O8 Si3 Sn1 (#10); r2SCAN0; theoretical minimum direct band gap 5.906 eV
In2AlGaO6 (Cm), +1.6% biaxial strain in the (001) plane, other dimensions held; HSE06@PBE; theoretical minimum direct band gap 3.354 eV
Be1 Se1 Te1 Zn1 (#156); PBE0@PBE; theoretical minimum direct band gap 2.782 eV
La1 Na1 O6 Zr2 (#225); DFT-PBEsol; theoretical minimum direct band gap 2.674 eV